First-principles data

## Pt2TeSe6 (P-31m)
optB88-vdW results
remark: doubtful: it relaxed to a cell whose proportions differ from the given one's by over 8%
shear modulus (Hill average): 16.86 GPa
Young's modulus (Hill average): 43.19 GPa
elastic constant C11: 104.6 GPa
elastic constant C12: 36.71 GPa
elastic constant C13: 27.38 GPa
elastic constant C33: 20.88 GPa

## SrRu2O6 (P63/mcm)
DFT-r2SCAN results
shear modulus (Hill average): 35.77 GPa
Young's modulus (Hill average): 96.33 GPa
elastic constant C11: 213.2 GPa
elastic constant C12: 143.1 GPa
elastic constant C13: 59.73 GPa
elastic constant C33: 104.2 GPa

## Br$_{6}$InTl (No. 148)
DFT-PBEsol results
shear modulus (Hill average): 11.36 GPa
Young's modulus (Hill average): 29.09 GPa
elastic constant C11: 32.79 GPa
elastic constant C12: 11.80 GPa
elastic constant C13: 17.50 GPa

## GaHf$_{4}$Ru$_{5}$ (No. 123)
MACE-MPA-0 (machine-learned potential) results
shear modulus (Hill average): 98.54 GPa
Young's modulus (Hill average): 254.1 GPa
elastic constant C11: 354.0 GPa
elastic constant C12: 124.2 GPa
elastic constant C13: 115.5 GPa
elastic constant C33: 393.1 GPa